Calculated properties

Task: estimate the r2SCAN+rVV10 result for AgVP2S6 in P2/c, No. 13.
Answer: compression modulus 32 GPa

Task: estimate the r2SCAN+rVV10 result for ordered BaAg2Sb1.5As0.5 in P-4m2, No. 115.
Answer: compression modulus 61 GPa

Task: estimate the DFT (r2SCAN) result for Ag2BeSiSe4 in I-4, No. 82.
Answer: compression modulus 62 GPa

Task: estimate the DFT (r2SCAN) result for Remeika phase Ca3Ir4Sn13.
Answer: compression modulus 86 GPa